crystal	symmetry	case	theory	calculated smallest direct gap [eV]	observed
indium fluoride (InF₃)	Pm3̄m, No. 221	at the lattice parameters of ScF₃	GW (G0W0@PBE)	9.316	unstrained InF3 (R-3c): band gap 8.2 eV
Al₂SeS	Pmn2₁, No. 31	-	DFT-PBE	1.779	-